Within PBEsol, tetragonal MgSbZr (space group P4/nmm) is found to have a mean atomic volume of 22.7 Å³ per atom.